Compound & System & Theory & Remark & Transition-state energy relative to the adsorbed state [eV] & Transition-state energy relative to the separated reactants [eV] \\
\hline
amorphous HfO$_2$ at an OH density of 6.7 per nm² on which Ru(cymene)(chd) has bound as O-Ru(cymene)(chd·H)* by taking H from a surface O-H* & reaction Ru(cymene)(chd·H)* + H2 → RuH(cymene)(chd·H)* + H* (with that H on an atom that held the fragment), slab cell with a surface area of 1.19 nm² & rev-vdW-DF2//r2SCAN+rVV10 & not checked against measurements; a lower path may exist; one patch of a glass that a learned potential made & 1.59 & 1.48 \\